When substitutional vanadium on the Zn site in zinc oxide (charge +1, spin 1, about C3v symmetry, nucleus: O with 1 V at 1.91 Å and 3 Zn at 2.02 to 2.04 Å, 1.91 Å from the atom with the most spin, mean of 3 alike) is calculated with DD-PBE0 on HSE06 geometries, the ¹⁷O isotropic hyperfine coupling constant is 2.82 MHz, the anisotropic ¹⁷O hyperfine coupling constant b (A∥ = a + 2b) is 1.93 MHz, the ¹⁷O quadrupolar coupling constant CQ is -0.36 MHz and the site spin magnetisation (Voronoi-cell integration) is 0.029 electrons.